HSE06 ΔSCF on r2SCAN+rVV10 geometries predicts that a Si atom (in C5H16NSi2; bonded to N and 3 C) of reacted SiMe3(NHSiMe3) (split into C5H16NSi2 (on N and Si) and CH3 (on Si)) on bare (0001) face of beta-Si<sub>3</sub>N<sub>4</sub> (adsorption density 0.67 nm⁻²) (remark: its lab check passed, but had no case like this; the surface is metastable, as it has a lower form; other products may be lower) has a binding energy E<sub>b</sub> of the silicon 2p3/2 level with respect to the vacuum level of the surface without adsorbates (calibrated to one measured line) of 107.09 eV and a Si 2p3/2 core-level shift with respect to the substrate line of 0.28 eV.